Compound	Space group	System	Method	Remark	Result
MgHfNiZn	F-43m	(110) surface, 11.1 Å film	PBEsol	-	density of states within about 0.2 eV of the Fermi energy 0.608 states/eV per atom
ordered Cd0.75Hg0.25Se	Pmc21, #26	Hg_i (q = 0) defect, 32-atom cell, from the pure elements	PBEsol	-	ΔEf 1.25 eV
1T-PdSe2	P-3m1	-	PET-MAD-S 1.6 (machine-learned potential)	doubtful: it includes the strain energy of another functional's geometry	formation energy per atom -0.30 eV per atom
In7GaAsSb7	P1, #1	-	PBEsol	-	unit-cell edge length a 4.541 Å; unit cell dimension b 4.541 Å; lattice parameter c 29.74 Å
LaAgZn2	Pnma, #62	-	PET-OMAD-S (machine-learned potential)	-	frequency of the lowest Γ-point optical mode (negative values denote imaginary frequencies) 50.51 cm⁻¹
Ru4Rh3	P63/m	neutral Ru vacancy (next to 5 Rh and 7 Ru), 28-atom cell	r2SCAN	-	avg. 1NN radial relaxation around the defect (+ outward, − inward) -0.020 Å; largest atomic shift in the host crystal 0.044 Å
WRh7	Fm-3m	neutral W-on-Rh antisite (next to 12 Rh), 32-atom cell	r2SCAN	-	density of states within about 0.4 eV of the Fermi energy 0.972 states/eV per atom
Pd2In3	P-3m1, #164	Nb_Pd defect, 1 in 12	PBEsol	doubtful	substitutional energy 2.43 eV
Mg4Zr3TiO12	P-1	-	PBEsol	-	polycrystalline shear wave velocity 4.448 km s⁻¹; θD from elastic constants 663.9 K
Ni2AuInSb	P3m1, #156	-	r2SCAN	-	unit-cell edge length a 4.249 Å; lattice parameter c 5.432 Å
Mg2TiSiN4	Pmn21, #31	-	HSE06	-	formation energy per atom -1.31 eV per atom
Sr2YSbO6	P21/c	(010) surface, 11.7 Å film	HSE06	-	mean nearest-neighbour distance 2.080 Å; extent of the slab's atomic coordinates along the surface normal 10.76 Å; min. internuclear distance 1.893 Å